1. Ti5Sn3 [P6_3/mcm, #193], Sn-site Al, substitution level 1/12: r²SCAN unit-cell parameter a 8.015 Å, c-axis length 5.409 Å, mean distance between the dopant and its 11 nearest neighbours 2.842 Å, ΔV_atom/V_atom -0.925 %